DFT results

[DFT-PBEsol] h-ScN in P6₃/mmc, hexagonal, -2% strain applied along the [0001] axis: average Poisson strain = 0.449 %